Calculated properties

We ran PBEsol on the band of the torsion of OH bonded to Si (one mode per cell) at the reacting site after the step Mg-O-H* + HfCl4 → Mg-O-HfCl3* + HCl (earlier: MgCp2 binds at O-H and loses Cp as CpH, then H2O replaces the grafted group's Cp with OH, releasing CpH) on (101) surface of α-cristobalite SiO2 with 4.9 Q³ silanols/nm² (slab model with a cell area of 1.6 nm²) (remark: such values missed their lab check in r2SCAN+rVV10; the product may have lower forms; less sure, as it couples to atoms that were held) and found that its harmonic vibrational frequency is 481 cm^-1.